* CaNbO₈Ta₂ (#8): MACE-MPA-0 (machine-learned potential) E_f -2.97 eV/atom
* Ag₂Al₆Ga (#12): r2SCAN E_f 0.06 eV/atom
* CuNiSr₂ (#194): PET-OMat-S (machine-learned potential) E_f -0.08 eV/atom
* AlGe₃W₂ (#38): PBEsol E_f -0.08 eV/atom
* ordered PtSe₀.₅S₀.₅ (#77): PET-OMat-S (machine-learned potential) E_f -0.32 eV/atom
* Ag₂CdGeS₄ (#82): r2SCAN E_f -0.45 eV/atom
* Bi5Sb3S12 (Pm): r2SCAN+D3(BJ) E_f -0.45 eV/atom
* B₁₂Hf (#225): PET-OMAD-S (machine-learned potential) E_f -0.19 eV/atom
* Fe2Ni10AsP (I4/mmm): PET-OMat-S (machine-learned potential) E_f -0.17 eV/atom
* MoSi₆Zr₂ (#21): PET-OMat-S (machine-learned potential) E_f -0.48 eV/atom
* Zn3Cd5Te8 (P1): r2SCAN (remark: doubtful: it includes the strain energy of another functional's geometry) E_f -0.42 eV/atom
* CoNi₆Pt (#187): WC (remark: doubtful: it includes the strain energy of another functional's geometry) E_f 0.01 eV/atom
* Hf₃N₆Sc₂Y (#12): r2SCAN+D3(BJ)+SOC (remark: doubtful: it includes the strain energy of another functional's geometry) E_f -2.13 eV/atom
* Cs4KH5 (R-3m): r2SCAN E_f -0.26 eV/atom
* MoO₈TiV₂ (#71): HSE06 (remark: doubtful: it includes the strain energy of another functional's geometry) E_f -2.53 eV/atom
* FeO₆Pb₂Sn (#146): LDA (remark: doubtful: it relaxed to a cell whose proportions differ from the given one's by over 8%) E_f -1.54 eV/atom
* RhPtAg (P4/nmm): PET-OMAD-S (machine-learned potential) E_f 0.00 eV/atom
* Au₁₅Pt (#187): r2SCAN E_f 0.01 eV/atom
* wurtz-stannite AgCd₂GaSe₄ (#31): PBEsol E_f -0.48 eV/atom
* MoRh₂ (#62): HSE06 (remark: doubtful: it includes the strain energy of another functional's geometry) E_f -0.31 eV/atom
* Al₂As₃Ga₃N₃Sb (#157): PET-MAD-S 1.6+D3(BJ) (machine-learned potential) E_f -0.08 eV/atom
* O₁₀Ta₃V (#1): r2SCAN E_f -2.93 eV/atom
* ordered ZnTe₀.₂₅S₀.₂₅Se₀.₅ (#6): r2SCAN E_f -0.77 eV/atom
* LiNbO3-type MgO₃Ti: r2SCAN E_f -3.27 eV/atom [measured: MgO3Ti (geikelite, R-3): formation enthalpy -1572.8 kJ/mol, or -3.2602 eV/atom (298.15 K)]